Computed values

compound & symmetry & case & method & result & expt. \\
\hline
Hf5TaSiC3 & P3m1 & - & HSE12 & density of states within about 0.2 eV of the Fermi level 0.223 states/eV per atom & - \\
Cu$_{2}$HfTe$_{3}$ & P2$_{1}$/m, no. 11 & - & HSE06+D3(BJ) & calculated smallest direct gap 0.458 eV & - \\
Heusler MnCo2Si & Fm-3m & +2% biaxial strain in the (111) plane, other dimensions held & HSE06 & calculated band gap 0.00 eV & unstrained MnCo2Si (full-Heusler, Fm-3m): band gap 0 eV (metallic, no gap) \\
GdCdAsO & P4/nmm, no. 129 & -2.4% biaxial strain in the (001) plane & PBEsol & volume 18.2 Å³ per atom & - \\